Simulation summary

| Crystal | Case | Method | Remark | Result |
|---|---|---|---|---|
| amorphous indium gallium zinc oxide with an atomic ratio of In:Ga:Zn = 3:1:2 | O atom (bonded to 2 In, 1 Ga and 1 Zn; to 1 In, 1 Ga and 1 Zn without the defect; 2.64 Å from the defect) at interstitial H (charge -1; as H on metal; nearest metals Zn at 1.7 Å, In at 1.9 Å, Ga at 2.4 Å, Zn at 3.2 Å and In at 3.3 Å) | r²SCAN | not checked against measurements; a learned potential made the glass; usually not the lowest form at this charge; without the cell's charged background, about 0.2 eV higher per unit of positive charge; with the core hole its sign may differ | initial-state O 1s core-level binding energy shift relative to the O average in the defect-free film -0.37 eV; defect-induced initial-state shift in the O 1s binding energy of the same atom -0.22 eV |
| amorphous In-Ga-Zn oxide (In:Ga:Zn = 10:1:1) | O atom (bonded to 4 In; 2.61 Å from the defect) at an O vacancy holding two H (charge 0; as two H on metals; the missing O was bonded to 4 In; nearest metals In at 2.1 Å, In at 2.2 Å, In at 2.3 Å, In at 2.3 Å and In at 3.4 Å) | r²SCAN | not checked against measurements; a learned potential made the glass; with the core hole its sign may differ | initial-state O 1s core-level binding energy shift relative to the O average in the defect-free film 0.12 eV; defect-induced initial-state shift in the O 1s binding energy of the same atom -0.16 eV |
| reduced-density amorphous InGaZnO4 (ρ = 5.53 g cm⁻³) | O atom (bonded to 2 In, 1 Ga and 1 Zn; 3.25 Å from the defect) at an O vacancy holding two H (charge 0; as two H on metals; the missing O was bonded to 1 In, 1 Ga and 1 Zn; nearest metals Zn at 2.6 Å, In at 2.6 Å, Ga at 2.7 Å, Zn at 2.9 Å and Zn at 3.2 Å) | r²SCAN | not checked against measurements; a learned potential made the glass; with the core hole its sign may differ | initial-state O 1s core-level binding energy shift relative to the O average in the defect-free film 0.20 eV; defect-induced initial-state shift in the O 1s binding energy of the same atom -0.08 eV |
| amorphous Ga-Zn mixed oxide with a molar Ga-to-Zn ratio of 1:2 | O atom (bonded to 1 Ga and 3 Zn; 3.25 Å from the defect) at interstitial H (charge +1; as a hydroxyl; nearest metals Ga at 2.4 Å, Zn at 2.5 Å, Zn at 2.6 Å, Ga at 2.8 Å and Zn at 3.1 Å) | r²SCAN | not checked against measurements; a learned potential made the glass; without the cell's charged background, about 0.2 eV higher per unit of positive charge; with the core hole its sign may differ | initial-state O 1s core-level binding energy shift relative to the O average in the defect-free film 0.21 eV; defect-induced initial-state shift in the O 1s binding energy of the same atom 0.04 eV |
| amorphous indium gallium zinc oxide with an atomic ratio of In:Ga:Zn = 1:1:2 | O atom (bonded to 1 In and 3 Zn; 2.85 Å from the defect) at an O vacancy holding one H (charge +1; as H on metal; the missing O was bonded to 2 Ga and 1 Zn; nearest metals Ga at 1.7 Å, Ga at 1.9 Å, Zn at 2.0 Å, In at 3.2 Å and Zn at 3.4 Å) | r²SCAN | not checked against measurements; a learned potential made the glass; without the cell's charged background, about 0.2 eV higher per unit of positive charge; with the core hole its sign may differ | initial-state O 1s core-level binding energy shift relative to the O average in the defect-free film 0.28 eV; defect-induced initial-state shift in the O 1s binding energy of the same atom 0.18 eV |
| amorphous indium gallium zinc oxide with an atomic ratio of In:Ga:Zn = 2:2:1 | O atom (neighbours Ga at 1.84 Å (which has 4 O), In at 2.17 Å (6 O), In at 2.22 Å (6 O)), quenched structure 3, no defects | r²SCAN | not checked against measurements; a learned potential made the glass | initial-state O 1s core-level binding energy shift relative to the O average in the defect-free film -0.23 eV |
| amorphous In-Ga-Zn oxide (In:Ga:Zn = 1:2:1) | O atom (bonded to 2 Ga and 1 Zn; 3.29 Å from the defect) at interstitial H (charge +1; as a hydroxyl; nearest metals Ga at 2.4 Å, Ga at 2.4 Å, Zn at 2.4 Å, Ga at 2.7 Å and Zn at 2.9 Å) | r²SCAN | not checked against measurements; a learned potential made the glass; without the cell's charged background, about 0.2 eV higher per unit of positive charge; with the core hole its sign may differ | initial-state O 1s core-level binding energy shift relative to the O average in the defect-free film -0.01 eV; defect-induced initial-state shift in the O 1s binding energy of the same atom 0.11 eV |
| amorphous indium gallium zinc oxide with an atomic ratio of In:Ga:Zn = 4:1:1 | O atom (bonded to 3 In and 1 Ga; 2.52 Å from the defect) at interstitial H (charge -1; as H on metal; nearest metals Zn at 1.8 Å, In at 1.8 Å, In at 2.8 Å, Ga at 2.9 Å and In at 3.0 Å) | r²SCAN | not checked against measurements; a learned potential made the glass; usually not the lowest form at this charge; without the cell's charged background, about 0.2 eV higher per unit of positive charge; with the core hole its sign may differ | initial-state O 1s core-level binding energy shift relative to the O average in the defect-free film 0.65 eV; defect-induced initial-state shift in the O 1s binding energy of the same atom -0.10 eV |
| amorphous Ga-Zn mixed oxide with a molar Ga-to-Zn ratio of 1:5 | O atom (neighbours Zn at 1.91 Å (which has 4 O), Ga at 1.94 Å (4 O), Zn at 1.95 Å (4 O), Zn at 2.00 Å (3 O); 2.83 Å from the defect) at an O vacancy holding one H (charge +1; as H on metal; the missing O was bonded to 4 Zn; nearest metals Zn at 1.8 Å, Zn at 1.9 Å, Zn at 1.9 Å, Zn at 2.7 Å and Ga at 3.8 Å) | r²SCAN | not checked against measurements; a learned potential made the glass; without the cell's charged background, about 0.2 eV higher per unit of positive charge; with the core hole its sign may differ | initial-state O 1s core-level binding energy shift relative to the O average in the defect-free film 0.74 eV; defect-induced initial-state shift in the O 1s binding energy of the same atom 0.57 eV |
| amorphous In-Ga-Zn oxide (In:Ga:Zn = 1:1:4) | O atom (bonded to 4 Zn; 3.07 Å from the defect) at an O vacancy holding one H (charge -1; as H on metal; the missing O was bonded to 1 In, 1 Ga and 2 Zn; nearest metals Zn at 1.6 Å, In at 1.6 Å, Zn at 2.1 Å, Zn at 2.4 Å and Ga at 2.9 Å) | r²SCAN | not checked against measurements; a learned potential made the glass; it may ionize in a larger cell; metals trap two of the electrons, and in HSE06 such forms are almost never as stable as charge +1; without the cell's charged background, about 0.2 eV higher per unit of positive charge; with the core hole its sign may differ | initial-state O 1s core-level binding energy shift relative to the O average in the defect-free film -0.26 eV; defect-induced initial-state shift in the O 1s binding energy of the same atom -0.01 eV |
| amorphous In-Ga-Zn oxide (In:Ga:Zn = 5:1:3) | O atom (bonded to 4 In; 3.45 Å from the defect) at interstitial H (charge +1; as a hydroxyl; nearest metals Zn at 2.4 Å, In at 2.5 Å, In at 2.8 Å, In at 3.0 Å and In at 3.1 Å) | r²SCAN | not checked against measurements; a learned potential made the glass; without the cell's charged background, about 0.2 eV higher per unit of positive charge; with the core hole its sign may differ | initial-state O 1s core-level binding energy shift relative to the O average in the defect-free film -0.11 eV; defect-induced initial-state shift in the O 1s binding energy of the same atom 0.05 eV |
| amorphous In-Ga-Zn oxide (In:Ga:Zn = 3:1:1) | O atom (bonded to 2 In, 1 Ga and 1 Zn; 3.28 Å from the defect) at interstitial H (charge +1; as a hydroxyl; nearest metals In at 2.6 Å, In at 2.7 Å, In at 2.8 Å, Ga at 2.8 Å and In at 3.0 Å) | r²SCAN | not checked against measurements; a learned potential made the glass; without the cell's charged background, about 0.2 eV higher per unit of positive charge; with the core hole its sign may differ | initial-state O 1s core-level binding energy shift relative to the O average in the defect-free film 0.29 eV; defect-induced initial-state shift in the O 1s binding energy of the same atom 0.12 eV |
| amorphous In-Ga mixed oxide with a molar In-to-Ga ratio of 1:1 | O atom (bonded to 1 In and 2 Ga; to 2 In and 2 Ga without the defect; 1.88 Å from the defect) at interstitial H (charge -1; as a hydroxyl; nearest metals In at 2.4 Å, In at 2.5 Å, Ga at 2.8 Å, In at 2.9 Å and In at 3.0 Å) | r²SCAN | not checked against measurements; a learned potential made the glass; it may ionize in a larger cell; metals trap two of the electrons, and in HSE06 such forms are almost never as stable as charge +1; includes a lasting rearrangement of the glass; without the cell's charged background, about 0.2 eV higher per unit of positive charge; with the core hole its sign may differ | initial-state O 1s core-level binding energy shift relative to the O average in the defect-free film -0.16 eV; defect-induced initial-state shift in the O 1s binding energy of the same atom -0.30 eV |
| amorphous Ga2O3 | O atom (bonded to 3 Ga; 2.88 Å from the defect) at interstitial H (charge -1; as a hydroxyl; nearest metals Ga at 2.6 Å, Ga at 2.6 Å, Ga at 2.8 Å, Ga at 2.9 Å and Ga at 3.1 Å) | r²SCAN | not checked against measurements; a learned potential made the glass; metals trap two of the electrons, and in HSE06 such forms are almost never as stable as charge +1; includes a lasting rearrangement of the glass; without the cell's charged background, about 0.2 eV higher per unit of positive charge; with the core hole its sign may differ | initial-state O 1s core-level binding energy shift relative to the O average in the defect-free film 0.21 eV; defect-induced initial-state shift in the O 1s binding energy of the same atom -0.19 eV |
| amorphous In-Ga mixed oxide with a molar In-to-Ga ratio of 3:1 | O atom (bonded to 3 In; 2.59 Å from the defect) at interstitial H (charge -1; as a hydroxyl; nearest metals In at 2.4 Å, In at 2.5 Å, In at 2.6 Å, Ga at 2.9 Å and In at 2.9 Å) | r²SCAN | not checked against measurements; a learned potential made the glass; it may ionize in a larger cell; metals trap two of the electrons, and in HSE06 such forms are almost never as stable as charge +1; without the cell's charged background, about 0.2 eV higher per unit of positive charge; with the core hole its sign may differ | initial-state O 1s core-level binding energy shift relative to the O average in the defect-free film -0.58 eV; defect-induced initial-state shift in the O 1s binding energy of the same atom -0.22 eV |
| amorphous Ga-Zn mixed oxide with a molar Ga-to-Zn ratio of 1:1 | O atom (bonded to 1 Ga and 3 Zn; to 1 Ga and 2 Zn without the defect; 3.02 Å from the defect) at an O vacancy (charge 0; the missing O was bonded to 3 Ga; nearest metals Ga at 1.5 Å, Ga at 1.7 Å, Ga at 2.7 Å, Zn at 3.1 Å and Zn at 3.2 Å) | r²SCAN | not checked against measurements; a learned potential made the glass; with the core hole its sign may differ | initial-state O 1s core-level binding energy shift relative to the O average in the defect-free film -0.10 eV; defect-induced initial-state shift in the O 1s binding energy of the same atom 0.24 eV |
| amorphous In-Zn mixed oxide with a molar In-to-Zn ratio of 1:3 | O atom (bonded to 1 In and 3 Zn; 3.00 Å from the defect) at interstitial H (charge +1; as a hydroxyl; nearest metals Zn at 2.3 Å, Zn at 2.4 Å, Zn at 2.4 Å, Zn at 2.6 Å and Zn at 2.6 Å) | r²SCAN | not checked against measurements; a learned potential made the glass; without the cell's charged background, about 0.2 eV higher per unit of positive charge; with the core hole its sign may differ | initial-state O 1s core-level binding energy shift relative to the O average in the defect-free film 0.09 eV; defect-induced initial-state shift in the O 1s binding energy of the same atom 0.01 eV |
| amorphous indium gallium zinc oxide with an atomic ratio of In:Ga:Zn = 2:1:2 | O atom (bonded to 1 In, 1 Ga and 1 Zn; 2.89 Å from the defect) at an O vacancy (charge 0; the missing O was bonded to 1 In, 1 Ga and 1 Zn; nearest metals Zn at 1.7 Å, In at 1.8 Å, Ga at 2.4 Å, Zn at 2.9 Å and In at 3.2 Å) | r²SCAN | not checked against measurements; a learned potential made the glass; with the core hole its sign may differ | initial-state O 1s core-level binding energy shift relative to the O average in the defect-free film 0.04 eV; defect-induced initial-state shift in the O 1s binding energy of the same atom 0.20 eV |
| amorphous Ga-Zn mixed oxide with a molar Ga-to-Zn ratio of 5:1 | O atom (bonded to 2 Ga and 1 Zn; 2.80 Å from the defect) at an O vacancy (charge +2; the missing O was bonded to 3 Ga and 1 Zn; nearest metals Ga at 2.1 Å, Ga at 2.3 Å, Ga at 2.8 Å, Zn at 2.9 Å and Ga at 3.1 Å) | r²SCAN | not checked against measurements; a learned potential made the glass; includes a lasting rearrangement of the glass; without the cell's charged background, about 0.2 eV higher per unit of positive charge; with the core hole its sign may differ | initial-state O 1s core-level binding energy shift relative to the O average in the defect-free film -0.04 eV; defect-induced initial-state shift in the O 1s binding energy of the same atom 0.36 eV |
| amorphous In-Ga-Zn oxide (In:Ga:Zn = 4:2:3) | O atom (bonded to 2 In and 2 Ga; 3.05 Å from the defect) at an O vacancy holding two H (charge +2; as one H on metal and a hydroxyl; the missing O was bonded to 3 In and 1 Zn; nearest metals In at 2.0 Å, Zn at 2.1 Å, In at 2.3 Å, In at 2.7 Å and Ga at 3.1 Å) | r²SCAN | not checked against measurements; a learned potential made the glass; without the cell's charged background, about 0.2 eV higher per unit of positive charge; with the core hole its sign may differ | initial-state O 1s core-level binding energy shift relative to the O average in the defect-free film 0.07 eV; defect-induced initial-state shift in the O 1s binding energy of the same atom 0.23 eV |
| amorphous indium gallium zinc oxide with an atomic ratio of In:Ga:Zn = 5:1:6 | O atom (bonded to 2 In and 2 Zn; 2.79 Å from the defect) at interstitial H (charge -1; as H on metal; nearest metals Zn at 1.9 Å, In at 2.0 Å, In at 2.2 Å, Zn at 3.2 Å and Ga at 3.3 Å) | r²SCAN | not checked against measurements; a learned potential made the glass; usually not the lowest form at this charge; without the cell's charged background, about 0.2 eV higher per unit of positive charge; with the core hole its sign may differ | initial-state O 1s core-level binding energy shift relative to the O average in the defect-free film 0.02 eV; defect-induced initial-state shift in the O 1s binding energy of the same atom -0.17 eV |
| amorphous indium gallium zinc oxide with an atomic ratio of In:Ga:Zn = 2:3:1 | O atom (bonded to 2 In and 1 Ga; 2.90 Å from the defect) at an O vacancy (charge +2; the missing O was bonded to 1 In, 1 Ga and 1 Zn; nearest metals In at 2.8 Å, Zn at 2.9 Å, Ga at 3.1 Å, In at 3.3 Å and Ga at 3.5 Å) | r²SCAN | not checked against measurements; a learned potential made the glass; includes a lasting rearrangement of the glass; without the cell's charged background, about 0.2 eV higher per unit of positive charge; with the core hole its sign may differ | initial-state O 1s core-level binding energy shift relative to the O average in the defect-free film -0.11 eV; defect-induced initial-state shift in the O 1s binding energy of the same atom 0.31 eV |
| amorphous indium gallium zinc oxide with an atomic ratio of In:Ga:Zn = 2:1:1 | O atom (bonded to 2 In, 1 Ga and 1 Zn; 3.01 Å from the defect) at interstitial H (charge +1; as a hydroxyl; nearest metals In at 2.5 Å, Ga at 2.7 Å, In at 2.7 Å, In at 2.8 Å and In at 3.1 Å) | r²SCAN | not checked against measurements; a learned potential made the glass; without the cell's charged background, about 0.2 eV higher per unit of positive charge; with the core hole its sign may differ | initial-state O 1s core-level binding energy shift relative to the O average in the defect-free film 0.38 eV; defect-induced initial-state shift in the O 1s binding energy of the same atom 0.08 eV |
| amorphous indium gallium zinc oxide with an atomic ratio of In:Ga:Zn = 1:3:2 | O atom (bonded to 1 In, 1 Ga and 1 Zn; 3.51 Å from the defect) at interstitial H (charge +1; as a hydroxyl; nearest metals Ga at 2.5 Å, Ga at 2.6 Å, In at 2.9 Å, In at 3.3 Å and Zn at 3.5 Å) | r²SCAN | not checked against measurements; a learned potential made the glass; without the cell's charged background, about 0.2 eV higher per unit of positive charge; with the core hole its sign may differ | initial-state O 1s core-level binding energy shift relative to the O average in the defect-free film -0.05 eV; defect-induced initial-state shift in the O 1s binding energy of the same atom -0.07 eV |
| amorphous indium gallium zinc oxide with an atomic ratio of In:Ga:Zn = 1:3:6 | O atom (bonded to 2 Ga and 1 Zn; 3.01 Å from the defect) at an O vacancy (charge +2; the missing O was bonded to 1 In, 2 Ga and 1 Zn; nearest metals Zn at 2.3 Å, In at 2.6 Å, Ga at 2.8 Å, Ga at 2.9 Å and Ga at 3.1 Å) | r²SCAN | not checked against measurements; a learned potential made the glass; without the cell's charged background, about 0.2 eV higher per unit of positive charge; with the core hole its sign may differ | initial-state O 1s core-level binding energy shift relative to the O average in the defect-free film -0.21 eV; defect-induced initial-state shift in the O 1s binding energy of the same atom -0.14 eV |
| amorphous In-Zn oxide (In:Zn = 1:1) | O atom (bonded to 3 In; 2.83 Å from the defect) at interstitial H (charge -1; as a hydroxyl; nearest metals Zn at 2.4 Å, Zn at 2.5 Å, In at 2.5 Å, In at 2.6 Å and In at 2.7 Å) | r²SCAN | not checked against measurements; a learned potential made the glass; it may ionize in a larger cell; metals trap two of the electrons, and in HSE06 such forms are almost never as stable as charge +1; includes a lasting rearrangement of the glass; without the cell's charged background, about 0.2 eV higher per unit of positive charge; with the core hole its sign may differ | initial-state O 1s core-level binding energy shift relative to the O average in the defect-free film -0.39 eV; defect-induced initial-state shift in the O 1s binding energy of the same atom -0.20 eV |